Compound & Space group & Case & Method & Electron work function [eV] \\
\hline
A15 Zr3Au & Pm-3n & (110) surface, ending in Zr over Zr and Zr & DFT (r2SCAN) & 3.29 \\
(101) MoSi2-type AlAu₂ surface & - & top layer half a layer of Al, then Au & DFT (r2SCAN) & 4.49 \\
Zr5S8 & R-3m & (01-12) surface, ending in Zr2S4 over Zr3S4 & DFT (r2SCAN) & 4.48 \\
(100) IrBa₆O₂ surface & C2/c, monoclinic & top layer 2 Ba, then Ba & r²SCAN+rVV10 & 2.44 \\
(110) SnMgTb surface & I4/mmm, tetragonal & top layer half a layer of Mg, then TbSn & DFT (r2SCAN) & 3.85 \\
(001) ordered Y₃GeTe₁.₅S₀.₅ surface & C2/m, monoclinic & top layer Y, then Te, Y and Ge & r²SCAN+rVV10 & 3.31 \\
BaYPd2As2 & P-3m1 & (01-12) surface, ending in Pd over As & DFT (r2SCAN) & 3.66 \\
(101̄1) Al₃RhY₁₀ surface & P6₃/mmc, hexagonal & top layer Y, then Y and 2 Al & DFT (r2SCAN) & 3.02 \\
RhSbO4 & I41md & (101) surface, ending in O over RhO2 & DFT (r2SCAN) & 6.81 \\
Ta5Mn & P4/mmm & (100) surface, ending in Ta2Mn over 3 Ta & DFT (r2SCAN) & 3.76 \\
(100) GaPdHo surface & Pnma, orthorhombic & top layer half a layer of Ho, then Ho & DFT (r2SCAN) & 2.88 \\
(001) CoW₃B₃ surface & Cmcm, orthorhombic & top layer half a layer of Co, then WB & DFT (r2SCAN) & 4.70 \\
(101) Ag₂Y surface & I4/mmm, tetragonal & top layer Ag, then Ag & DFT (r2SCAN) & 3.91 \\
(001) Mn₅Ge surface & Cmmm, orthorhombic & top layer Mn₂Ge, then 3 Mn & DFT (r2SCAN) & 4.15 \\
(010) NiNbTe₅ surface & Cmcm, orthorhombic & top layer Te, then 4 Te & r²SCAN+rVV10 & 4.90 \\
(001) MnSiON surface & Pca2₁, orthorhombic & top layer Si, then MnN & DFT (r2SCAN) & 4.58 \\
Sb4(P2Se6)3 & P21/c & (100) surface, ending in 2 Se over Se & r²SCAN+rVV10 & 5.26 \\
(010) Nb₃MgO₈ surface & Cm, monoclinic & top layer half a layer of Nb3MgO8, then Nb3MgO8 & DFT (r2SCAN) & 3.77 \\
(110) Pt₃Ca₅ surface & I4/mcm, tetragonal & top layer Ca₂Pt₂, then 2 Ca & DFT (r2SCAN) & 3.32 \\
(010) InNi₂Er₂ surface & Cmmm, orthorhombic & top layer Er, then Ni & DFT (r2SCAN) & 2.94 \\
(102̄) Ti₂Te₃ surface & P2₁/m, monoclinic & top layer Te, then Te, Ti and Ti & r²SCAN+rVV10 & 4.83 \\
(0001) B₆C surface & R3̄m, rhombohedral & top layer 3 B, then C & DFT (r2SCAN) & 5.45 \\
Y3Ag2Zn9 & Immm & (001) surface, ending in Y over 2 Zn & DFT (r2SCAN) & 3.29 \\
(010) Mo₂La₂O₇ surface & Pnnm, orthorhombic & top layer O, then La, O and MoO & DFT (r2SCAN) & 3.06 \\
Hg2Cd & I4/mmm & (101) surface, ending in Hg over Cd & DFT (r2SCAN) & 4.18 \\
(101) UGeS surface & P4/nmm, tetragonal & top layer S, then Ge & DFT (r2SCAN) & 4.54 \\
(100) IrVTi₂ surface & Ama2, orthorhombic & top layer Ti, then TiVIr & DFT (r2SCAN) & 3.33 \\
(103) ZrTbSb surface & I4/mmm, tetragonal & top layer half a layer of Zr, then Sb & r²SCAN+rVV10 & 3.82 \\
La2RhBi4 & P-4m2 & (100) surface, ending in half a plane of LaBi2 over LaRhBi2 & r²SCAN+rVV10 & 4.11 \\
(112) TiLaAsO₂ surface & Cmcm, orthorhombic & top layer O, then La & DFT (r2SCAN) & 3.91 \\
NaYbS2 & R-3m & (10-11) surface, ending in half a plane of Na over S & DFT (r2SCAN) & 4.93 \\
(010) oP10-FeB₄ surface & - & top layer half a layer of Fe, then B & DFT (r2SCAN) & 4.71 \\